DFT results

When rhombohedral MnCdSe₂ (space group No. 166) (using the MnHgSe₂ cell parameters) is calculated with DFT (PBEsol), the net magnetic moment μ is 0.7 μ_B/atom.